Calculated properties

Calculations on ion-pair production in the gas phase (e + CHFBr2 → CFBr2⁺ + H⁻ + e) with ωB97M-V//ωB97X-D3(BJ) (remark: not checked against measurements) yield a 0 K thermochemical threshold energy of 11.28 eV. With r2SCAN-D4//ωB97X-D3(BJ), we obtain for the gas-phase electron-impact dissociative ionization e + SnF2Cl2 → SnF2Cl⁺ + Cl + 2e (remark: not checked against measurements) a 0 K thermochemical threshold energy of 13.10 eV. Calculations on the gas-phase ion-pair formation e⁻ + InF3(py) → InF3⁻ + pyridine⁺ + e⁻ (py: pyridine) with ωB97M-V//ωB97X-D3(BJ) (remark: not checked against measurements) yield a 0 K thermochemical threshold energy of 8.24 eV. Calculations on the gas-phase dissociative electron attachment e⁻ + WCl(OH) → WCl + OH⁻ with r2SCAN-D4//ωB97X-D3(BJ) (remark: not checked against measurements; a ground state's spin is unsure) yield a 0 K thermochemical threshold energy of 3.03 eV. Calculations on the reaction IrOCl(g) + e⁻ → IrCl(g) + O⁻(g) with ωB97M-V//ωB97X-D3(BJ) (remark: not checked against measurements; unsure, as CCSD(T) disagrees) yield a 0 K thermochemical threshold energy of 3.46 eV. Calculations on the gas-phase electron-impact dissociative ionization e + WO2Br → WO2⁺ + Br + 2e with B2GP-PLYP-D3(BJ)//ωB97X-D3(BJ) (remark: not checked against measurements) yield a 0 K thermochemical threshold energy of 12.89 eV. Calculations on the gas-phase ion-pair formation e⁻ + SiHMe(OEt) → SiMe(OEt)⁺ + H⁻ + e⁻ with PBE0-D3(BJ)//ωB97X-D3(BJ) (remark: not checked against measurements) yield a 0 K thermochemical threshold energy of 9.41 eV. Calculations on the gas-phase dissociative electron attachment e⁻ + WCpH2 → WH2⁻ + Cp with r2SCAN-D4//ωB97X-D3(BJ) (remark: not checked against measurements; a ground state's spin is unsure) yield a 0 K thermochemical threshold energy of 3.30 eV. Calculations on the gas-phase dissociative ionization e⁻ + CoMe(CO) → Co(CO) + CH3⁺ + 2 e⁻ with B2GP-PLYP-D3(BJ)//ωB97X-D3(BJ) (remark: not checked against measurements) yield a 0 K thermochemical threshold energy of 12.79 eV. With CCSD(T)//ωB97X-D3(BJ), we obtain for the gas-phase ion-pair formation e⁻ + NEtMe2 → NMe2⁻ + C2H5⁺ + e⁻ (parent molecule: ethyldimethylamine) (remark: not checked against measurements) a 0 K thermochemical threshold energy of 10.89 eV. Calculations on the gas-phase dissociative electron attachment e⁻ + TMDSO → (CH3)2SiHOSi(CH3)2⁻ + H (parent molecule: 1,1,3,3-tetramethyldisiloxane) with B2GP-PLYP-D3(BJ)//ωB97X-D3(BJ) (remark: not checked against measurements) yield a 0 K thermochemical threshold energy of 2.93 eV. With B2GP-PLYP-D3(BJ)//ωB97X-D3(BJ), we obtain for ion-pair production in the gas phase (e + MgH(NH2) → Mg(NH2)⁺ + H⁻ + e) (remark: not checked against measurements) a 0 K thermochemical threshold energy of 9.49 eV. With ωB97M-V//ωB97X-D3(BJ), we obtain for the gas-phase dissociative ionization e⁻ + Ru(dmbd)(CO)2 → Ru(CO)2 + dmbd⁺ + 2 e⁻ (dmbd: 2,3-dimethylbutadiene) (remark: not checked against measurements) a 0 K thermochemical threshold energy of 11.13 eV. Calculations on the gas-phase EI fragmentation pathway Si(SiCl3)Cl2 + e⁻ → Si(SiCl3)Cl + Cl⁺ + 2e⁻ with B2GP-PLYP-D3(BJ)//ωB97X-D3(BJ) (remark: not checked against measurements) yield a 0 K thermochemical threshold energy of 16.34 eV. With CCSD(T)//ωB97X-D3(BJ), we obtain for the gas-phase EI fragmentation pathway CF2Cl2 + e⁻ → CFCl2 + F⁺ + 2e⁻ a 0 K thermochemical threshold energy of 22.23 eV. Calculations on ion-pair production in the gas phase (e + TiClBr2 → TiBr2⁺ + Cl⁻ + e) with PBE0-D3(BJ)//ωB97X-D3(BJ) (remark: not checked against measurements) yield a 0 K thermochemical threshold energy of 8.86 eV.